compound	symmetry	functional	result
CsRb2LuF6	Pc	r2SCAN	crystallographic density D_x 4.65 g/cm3; formation energy ΔE_cp relative to the most competing phases 4 meV per atom; atomization energy per atom 4.73 eV per atom
Na5Pb2H	#71	r2SCAN	crystallographic density D_x 4.01 g/cm3; formation energy ΔE_cp relative to the most competing phases 53 meV per atom; D(E_F) 0.38 per eV per atom
ZrNbZn4	F-43m	PBEsol	crystallographic density D_x 8.09 g/cm3; D(E_F) 0.96 per eV per atom
Na12MgTe3F8	#217	r2SCAN	crystallographic density D_x 3.18 g/cm3; formation energy ΔE_cp relative to the most competing phases 56 meV per atom; atomization energy per atom 3.52 eV per atom